Simulation summary

With HSE06 on r2SCAN+rVV10 geometries, we obtain for B4 Ga$_{0.75}$Sc$_{0.25}$N with 4.17% cation deficiency and 4.17% nitrogen deficiency in the form of charge-compensating vacancies (stress-free, one quasi-random Ga34Sc12N46 cell, uniform polarization reversal through the layered hexagonal structure) (remark: not checked against measurements; includes an atom's hop to another site) an activation barrier for ferroelectric switching of 287.7 meV per formula unit.
Calculations on the reaction BH2* → BH* + H* (decomposition of an adsorbed fragment; the group's H moves to a surface Si atom that is three or more bonds from its site, and its B atom bonds to a surface Ge atom that is bonded to its site) at the two atoms of one dimer (Ge-BH2 and Ge-H) on otherwise bare Si(001)-(2×1) (2.36 nm² cell) with r2SCAN+rVV10 (remark: not checked against measurements; the surface rearranged as it relaxed) yield an energy of reaction to the product, lowest-energy site found of -1.00 eV.
Calculations on the reaction Rh(CH2CHCHCH2)(Cp)* + O* → Rh(cyclo[CCHCHCHCH])(CH2CHCHCH2)* + OH* on Rh(111) with harmonic transition-state theory on RPBE//rev-vdW-DF2 yield a log10 of the forward reaction rate per site in s⁻¹ at unit coverages and 200 °C of -0.7, a log10 of the forward reaction rate per site in s⁻¹ at unit coverages and 300 °C of 1.7, a log10 of the forward reaction rate per site in s⁻¹ at unit coverages and 400 °C of 3.4 and a log10(k$_{rev}$/s⁻¹) at 300 °C, per site at unit coverages of -0.9.
With HSE06 on r2SCAN geometries, we obtain for an O atom (bonded to 3 In and 1 Zn; 2.83 Å from the defect) at interstitial H (charge -1; as H on metal; nearest metals In at 1.9 Å, In at 2.3 Å, Ga at 3.2 Å, In at 3.2 Å and In at 3.3 Å) in low-density amorphous InGaZnO$_{4}$ (5.53 g/cm³) (remark: such values missed their lab check; a learned potential made the glass; usually not the lowest form at this charge) a ¹⁷O QCC (C_Q) of 1.98 MHz.